First-principles data

compound; system; method; remark; ⟨σ_ion v⟩ for Maxwellian electrons at kT_e = 2 eV [m³/s]; ⟨σ_ion v⟩ for Maxwellian electrons at kT_e = 3 eV [m³/s]; ⟨σ_ion v⟩ for Maxwellian electrons at kT_e = 5 eV [m³/s]; ⟨σ_ion v⟩ for Maxwellian electrons at kT_e = 10 eV [m³/s]
gaseous Hdmpd; name: 2,4-dimethyl-1,3-pentadiene; binary-encounter-Bethe (BEB) theory on Hartree-Fock orbitals with an ωB97M-V threshold; not checked against measurements; 5.4e-16; 3.7e-15; 2.3e-14; 1.2e-13
gaseous SiMe3(OiPr); name: isopropoxytrimethylsilane; binary-encounter-Bethe (BEB) theory on Hartree-Fock orbitals with an ωB97M-V threshold; not checked against measurements; 2.9e-16; 2.8e-15; 2.2e-14; 1.3e-13
gaseous Ir(cod); name: (1,5-cyclooctadiene)iridium; binary-encounter-Bethe (BEB) theory on Hartree-Fock orbitals with an ωB97M-V threshold; "not checked against measurements; Hartree-Fock's electronic state may differ from DFT's"; 1.7e-15; 9.2e-15; 4.6e-14; 2e-13
gaseous ZnCl(hmds); name: (bis(trimethylsilyl)amido)chlorozinc; binary-encounter-Bethe (BEB) theory on Hartree-Fock orbitals with an ωB97M-V threshold; not checked against measurements; 5.4e-16; 4.9e-15; 3.5e-14; 2e-13
gaseous AlH2(NHtBu); name: (tert-butylamido)dihydridoaluminium; binary-encounter-Bethe (BEB) theory on Hartree-Fock orbitals with an ωB97M-V threshold; not checked against measurements; 3.8e-16; 3.1e-15; 2.1e-14; 1.1e-13
gaseous Ru(CO)2(N2); name: dicarbonyl(dinitrogen)ruthenium; binary-encounter-Bethe (BEB) theory on Hartree-Fock orbitals with an ωB97M-V threshold; "not checked against measurements; Hartree-Fock's electronic state may differ from DFT's"; 8.1e-16; 4.4e-15; 2.1e-14; 9.6e-14
gaseous MgBr(NH2); name: amidobromomagnesium; binary-encounter-Bethe (BEB) theory on Hartree-Fock orbitals with an ωB97M-V threshold; not checked against measurements; 3.9e-16; 3e-15; 1.7e-14; 8e-14
gaseous In(NCO)3; name: tris(isocyanato)indium; binary-encounter-Bethe (BEB) theory on Hartree-Fock orbitals with an ωB97M-V threshold; not checked against measurements; 1.4e-16; 1.5e-15; 1.2e-14; 7.6e-14
gaseous GaMe2(NEtMe); name: (ethylmethylamido)dimethylgallium; binary-encounter-Bethe (BEB) theory on Hartree-Fock orbitals with an ωB97M-V threshold; not checked against measurements; 6.3e-16; 4.2e-15; 2.5e-14; 1.3e-13
gaseous OsBr2; name: osmium dibromide; binary-encounter-Bethe (BEB) theory on Hartree-Fock orbitals with an ωB97M-V threshold; "not checked against measurements; Hartree-Fock's electronic state may differ from DFT's"; 3.5e-16; 3e-15; 2e-14; 9.6e-14
gaseous AsO2; name: arsenic dioxide; binary-encounter-Bethe (BEB) theory on Hartree-Fock orbitals with an ωB97M-V threshold; "not checked against measurements; its ionization threshold is unsure"; 5.2e-17; 5.8e-16; 4.8e-15; 3e-14
gaseous Bi(NMe2); name: (dimethylamido)bismuth; binary-encounter-Bethe (BEB) theory on Hartree-Fock orbitals with an ωB97M-V threshold; "not checked against measurements; its ionization threshold is unsure; a ground state's spin is unsure"; 1.1e-15; 5.9e-15; 2.7e-14; 1.1e-13
gaseous GeH2F; name: fluorogermyl radical; binary-encounter-Bethe (BEB) theory on Hartree-Fock orbitals with an ωB97M-V threshold; not checked against measurements; 1.5e-16; 1.1e-15; 6.5e-15; 3.3e-14
gaseous B(CF3)2; name: bis(trifluoromethyl)boron; binary-encounter-Bethe (BEB) theory on Hartree-Fock orbitals with an ωB97M-V threshold; not checked against measurements; 5e-17; 4.8e-16; 4.3e-15; 3.5e-14
gaseous Ta(NtBu)(NMe2)3; name: (tert-butylimido)tris(dimethylamido)tantalum; binary-encounter-Bethe (BEB) theory on Hartree-Fock orbitals with an ωB97M-V threshold; "not checked against measurements; Hartree-Fock's electronic state may differ from DFT's"; 1.3e-15; 8.6e-15; 5.2e-14; 2.7e-13
gaseous Ru(OMe); name: methoxoruthenium; binary-encounter-Bethe (BEB) theory on Hartree-Fock orbitals with an ωB97M-V threshold; "not checked against measurements; Hartree-Fock's electronic state may differ from DFT's"; 5.9e-16; 3.6e-15; 1.9e-14; 8.5e-14